α-cristobalite SiO2(101) with 4.9 single silanols per nm², reaction Ge-O-H* + AlMe3 → Ge-O-AlMe2* + CH4 (next cycle's ligand exchange; following O-H* + GeCl4 → O-GeCl3* + HCl and then O-GeCl3* + H2O → O-GeCl2(OH)* + HCl and then O-GeCl2(OH)* + H2O → O-GeCl(OH)2* + HCl and then O-GeCl(OH)2* + H2O → O-Ge(OH)3* + HCl; the grafted Ge is bonded to one O of the surface), 1.63 nm² cell / rev-vdW-DF2//r2SCAN+rVV10 (remark: r2SCAN+rVV10 missed its lab check on barriers) / barrier height ΔE‡ referenced to the adsorbed reactant state 0.49 eV / TS energy relative to isolated reactants -0.57 eV / transition-state energy relative to the adsorbed products 1.57 eV